formula; symmetry; theory; remark; ΔH_mix relative to ScRhGe (P-62m) and ScAgGe (P-62m) [meV/atom]
Sc3Ag2RhGe3; Amm2; SevenNet-l3i5 (machine-learned potential); doubtful: the cell and its end members may not have kept one structure; 12.97